First-principles data

1. SiO2 on Si(001) (model 4), Si dangling bond (backed by three Si, a model of the Pb1 centre) near the interface, 0.8 Å into the Si from interface 2: HSE06 (remark: one site in one model; this method failed its lab check) disproportionation energy U_eff for 2 D^q → D^(q+1) + D^(q−1), q = 0 1.09 eV
2. Zr2Al2O7 (amorphous), reaction Zr-O + HF → Zr-F + H-O of one molecule with one Zr-O bond, single typical site, bond length 2.28 Å, first shell of target Zr: 8 O, of leaving O: 2 Al and 2 Zr, angles to the bond at O: 99°, 102°, 135°: rev-vdW-DF2 on r²SCAN+rVV10 geometries (remark: the same calculation in r2SCAN+rVV10 missed its lab check on reaction energies; a learned potential made the glass; other bonds change too; the search is unsure in glasses with a metal; the molecule falls apart with no barrier; the attacked bond doesn't fully break) energy change on reaction, starting from the free gas and the gas-free glass (negative when favoured) 0.65 eV
3. the gas-phase dissociative electron attachment e⁻ + WO2(NEtMe)2 → WO2(NEtMe)⁻ + NEtMe: r²SCAN-D4//ωB97X-D3(BJ) (remark: not checked against measurements) thermodynamic threshold energy at 0 K 2.14 eV
4. CHCHC on I/Rh(111) at an I precoverage of 3.0 atoms/nm², periodic surface cell of 1.01 square nanometres: RPBE//rev-vdW-DF2 (remark: the same calculation in rev-vdW-DF2 missed its lab check on clean surfaces) energy of formation from CH4(g) and H2(g) 4.43 eV, shift in adsorption energy vs. the clean surface (positive if weaker) 0.19 eV
5. CH3CCCCH3 adsorbed on Al/Rh-terminated RhAl(110): rev-vdW-DF2 (remark: this method missed its lab check) energy of formation from CH4(g) and H2(g) 5.38 eV
6. ordered Hf0.5Zr0.5O2 in Pc, substitutional Ge impurity at the Hf site, polar orthorhombic phase, Hf and Zr in alternate (001) planes, charge -1, spin 1/2, about C1 symmetry, nucleus: Zr with 7 O at 2.06 to 2.29 Å, 3.45 Å from the atom with the most spin: r²SCAN on HSE06 geometries (remark: this charge is never the stable one; the isotropic part is numerically unsure by about 3 MHz; the isotropic part lacks core polarization; in a test radical the isotropic part was over 25% off the all-electron value) isotropic ⁹¹Zr HFCC -3.85 MHz
7. isolated Mo atom dissolved in a-SiO2 (OH:Si = 1:6), lowest-energy site per supercell, averaged over supercells: DD-PBE0 on r²SCAN geometries (remark: not checked against measurements; the glass is a bond-switching model; this method may prefer other sites) E(3+/2+) - E_VBM 3.28 eV, E(2+/+) - E_VBM 4.43 eV, E(+/0) - E_VBM 6.24 eV
8. Ge(SiH3)2(OH)-H + H2O (aqueous Ge-H cleavage, SiGe cluster model), pure water, 3 explicit water molecules added, direct reaction, no adduct formed: LC-ωPBE-D3(BJ)/SMD//B3LYP-D4 (remark: this method missed its lab check) relative Gibbs energy of the pre-reactive complex (25 °C, separated reactants as zero) 13.5 kJ/mol, free energy change at 25 °C from the separate reactants to the transition state for Ge-O bond making, Ge-H bond breaking and 2 H transfers 165.8 kJ/mol, G_rel of the product complex (25 °C, reference: infinitely separated reactants) 5.7 kJ/mol
9. clean Mo(110) surface, reaction MoCl5 → MoCl4* + Cl* at a full inhibitor layer of hexafluoroacetylacetone (enol) (bound by Hhfac → C5HO2F6* + ½ H2; 2.6 per nm²), less one molecule per cell,, 1.54 nm² surface unit cell, gas-phase pressure of 10 Pa: transition-state theory on rev-vdW-DF2//r²SCAN+rVV10 (remark: not checked against measurements; an upper limit; other bonds change too; with estimated vibrations) log10(r_net / s⁻¹) per site at 250 °C, competing reactions neglected 4.1, log10(r_net / s⁻¹) per site at 400 °C, competing reactions neglected 4.1, log10(r_net / s⁻¹) per site at 550 °C, competing reactions neglected 4.0
10. the reaction cyclo[CH(O)CH2CH2CHCHCH2CH2CH]* → cod* + O* on Ir(111), cod: 1,5-cyclooctadiene: rev-vdW-DF2 (remark: this method missed its lab check) ETS − EIS, with the adsorbed reactant as initial state 0.99 eV
11. free pair of neutral aluminum and bismuth atoms, lowest-lying state found, measured from the free-atom dissociation limit: scalar-relativistic CCSD(T) (remark: not checked against measurements) V(r = 0.5 Å) 1619.6 eV, V(r = 0.6 Å) 920.0 eV, V(r = 0.7 Å) 560.3 eV, V(r = 0.8 Å) 348.9 eV, V(r = 0.9 Å) 217.9 eV
12. polar orthorhombic Hf0.5Zr0.5O2 (space group 29) with cation-site Y at 6.25% and compensating O vacancies on 1.56% of the O sublattice, (111) film, in-plane biaxial strain +2%, a single quasi-random Hf15Zr15Y2O63 configuration: LDA (remark: not checked against measurements) cell length a 5.242 Å, lattice constant b 5.055 Å, lattice constant c 5.076 Å
13. InGaZnO4 (amorphous, quench rate = 270 K/ps), O atom (bonded to 2 In and 2 Ga; 3.15 Å from the defect) at interstitial H (charge -1; as a hydroxyl; nearest metals Zn at 2.6 Å, In at 2.6 Å, In at 2.7 Å, Ga at 3.0 Å and In at 3.4 Å): r2SCAN (remark: not checked against measurements; a learned potential made the glass; metals trap two of the electrons, and in HSE06 such forms are almost never as stable as charge +1; without the cell's charged background, about 0.2 eV higher per unit of positive charge; with the core hole its sign may differ) O 1s binding energy shift without final-state effects, relative to the O average in the defect-free film 0.40 eV, initial-state O 1s core-level binding energy shift relative to the same atom in the defect-free structure -0.05 eV
14. Cl-terminated Si(001)-2×1 (except at the reaction site), reaction SiF4(g) → SiF3* + F* (dissociative adsorption) at the two atoms of one dimer (bare Si and bare Si), computational cell spanning 2.36 nm^2: transition-state theory on HSE06-D3(BJ)//r²SCAN+rVV10 (remark: r2SCAN+rVV10 missed its lab check on barriers) base-10 log of the elementary-step rate constant, in s⁻¹, from the adsorbed initial state at 800 °C 9.1, base-10 log of the elementary-step rate constant, in s⁻¹, from the adsorbed initial state at 1000 °C 9.4
15. gaseous GeOBr2, name: dibromooxogermanium: binary-encounter-Bethe (BEB) theory on Hartree-Fock orbitals with an ωB97M-V threshold (remark: not checked against measurements) total electron-impact ionization cross section Q_ion(12 eV) 0.341 Å², total electron-impact ionization cross section Q_ion(15 eV) 1.73 Å², total electron-impact ionization cross section Q_ion(20 eV) 4.60 Å², total electron-impact ionization cross section Q_ion(30 eV) 8.28 Å², total electron-impact ionization cross section Q_ion(50 eV) 11.2 Å², total electron-impact ionization cross section Q_ion(70 eV) 11.6 Å²
16. the reaction Mo((CH3)3CNH)((CH3)3CN)(NH)* → Mo((CH3)3CN)2(NH)* + H* on Mo/N-terminated β-Mo2N(001): rev-vdW-DF2 (remark: this method puts whole depositions too far uphill) reaction energy for separately adsorbed reactants and products -0.29 eV
17. gas-phase reaction AlH2Ph → AlH + C6H6: ωB97M-V//PBE0-D3(BJ) (remark: not checked against measurements) enthalpy of activation at 298 K (one step) 301.4 kJ/mol, single-step Gibbs free energy barrier at 298 K and 1 bar 298 kJ/mol, single-step Gibbs free energy barrier at 500 K and 1 bar 297 kJ/mol, single-step Gibbs free energy barrier at 700 K and 1 bar 296 kJ/mol
18. a-Si3N4 with 4.3 NH2 sites and 4.3 NH sites per nm² of surface, C atom (bonded to H and 2 C; one of 4 alike) of intact adsorbed MgCp2, surface concentration Γ = 0.86 nm⁻²: HSE06 ΔSCF on r²SCAN+rVV10 geometries (remark: not checked against measurements; one small patch, and a learned potential made the glass; the surface is metastable, as it has a lower form; partly dissociated, with a bond stretched by over 18%) C 1s BE shift from Cp2Mg vapor (reference atom: C bonded to H, 2 C and Mg) -2.76 eV
19. beta-MoSi2, B interstitial, atoms exchanged with reservoirs of the pure elements: r²SCAN with HSE06 band edges (remark: an unsure finite-size correction; a lower state may be missing; not checked against measurements) defect formation enthalpy with the Fermi energy at midgap 3.77 eV, thermodynamically stable charge state at EF = E_VBM + Eg/2 3 e
20. wurtzite AlN with 16.7% Lu on the cation sublattice, (0001) film under -2% biaxial strain, one quasirandom Al40Lu8N48 supercell, lowest of the unconstrained polarization-reversal paths found, 48 f.u. reversed: r²SCAN+rVV10 (remark: not checked against measurements) transition-state energy for polarization switching, relative to the initial polar state 78.7 meV per formula unit
21. Sn(CH3)Cl3···Al(CH3)2Cl product complex formed by gas-phase ligand exchange between SnCl4 and Al(CH3)3, spin-zero state: ωB97X-D3(BJ) ΔS with respect to the free reactants at 298 K and 1 bar -155.2 J/(mol K), internuclear distance R(Cl–Al) of the additional bond between the two reactant fragments 2.40 Å, Cl–Al Mayer BO (additional inter-reactant bond) 0.47, Hirshfeld partial charge summed over the first reactant's atoms -0.06 e
22. surface reaction SiHCH2CHCH2(a) → CH2CHCH2(a) + SiH(a) on Si-terminated MnP-structured RhSi(011) (axes b < a < c): harmonic transition-state theory on RPBE//rev-vdW-DF2 log10(k1/s⁻¹), forward step, T = 200 °C 11.8, log10(k1/s⁻¹), forward step, T = 300 °C 12.2, log10(k1/s⁻¹), forward step, T = 400 °C 12.6, log10 kb (s⁻¹ per site, unit coverages) at 300 °C 11.3
23. gaseous WOCl4(SMe2), name: tetrachloro(dimethyl sulfide)oxotungsten: PBE0-D3(BJ)//ωB97X-D3(BJ) (remark: not checked against measurements; DFT may falsely share the charge between the ion's pieces) adiabatic ionisation energy (cation relaxes to weakly associated fragments) 8.62 eV
24. decomposition of surface-bound SiBr2CH3 to surface-bound SiBrCH3 and bromine adatom on W(110): harmonic transition-state theory on optB88-vdW//rev-vdW-DF2 (remark: the same calculation in rev-vdW-DF2 missed its lab check on barriers; further bonds break past the saddle) log10(k1/s⁻¹), forward step, T = 200 °C -5.3, log10(k1/s⁻¹), forward step, T = 300 °C -2.0, log10(k1/s⁻¹), forward step, T = 400 °C 0.4